Simulation summary

Formula & Symmetry & Case & Method & Remark & Surface energy [J/m²] \\
\hline
cubic CoSn & P2$_{1}$3, cubic & (2 1 0) slab & r2SCAN & - & 0.7 \\
tetragonal La$_{8}$Ge$_{5}$Te & I$\bar{4}$, tetragonal & (1 3 0) slab & r2SCAN & - & 0.9 \\
tetragonal Li$_{2}$BeI$_{4}$ & I$\bar{4}$, tetragonal & (1 0 1) slab & r2SCAN+rVV10 & - & 0.3 \\
monoclinic NaSrPS$_{4}$ & P2$_{1}$/m, monoclinic & (0 1 1) slab & r2SCAN+rVV10 & - & 0.3 \\
monoclinic NaTlS$_{3}$ & Cm, monoclinic & (0 1 0) slab & r2SCAN+rVV10 & - & 0.4 \\
tetragonal Mn$_{5}$SiB$_{2}$ & I4/mcm, tetragonal & (1 1 4) slab & r2SCAN & - & 2.4 \\
C15 ZrW$_{2}$ & - & (1 0 0) slab & r2SCAN & - & 3.3 \\
Sn5S6 & P-1 & (01-1) surface & r2SCAN & - & 0.2 \\
GeI2Br2 & C2/c & (001) surface & r2SCAN+rVV10 & - & 0.1 \\
tetragonal BiCu$_{3}$Se$_{4}$ & I$\bar{4}$2m, tetragonal & (1 1 0) slab & r2SCAN & - & 0.3 \\
rhombohedral Sc$_{3}$GaO$_{6}$ & R$\bar{3}$, rhombohedral & (11$\bar{2}$3) slab & r2SCAN & - & 1.4 \\
tetragonal LaBi$_{2}$O$_{4}$Br & P4/mmm, tetragonal & (0 0 1) slab & r2SCAN & may be polar & 0.9 \\
trigonal Si$_{3}$Te$_{2}$S & P$\bar{3}$m1, trigonal & (10$\bar{1}$1) slab & r2SCAN+rVV10 & perhaps lowered by a distortion & 0.1 \\
Ti5NbFe4 & R-3m & (10-11) surface, no spin & r2SCAN & - & 2.4 \\
hexagonal TaFeB & P$\bar{6}$2m, hexagonal & (21$\bar{3}$1) slab & r2SCAN & - & 3.5 \\
orthorhombic RaSbO$_{2}$Cl & Cmcm, orthorhombic & (1 3 1) slab & r2SCAN+rVV10 & - & 0.6 \\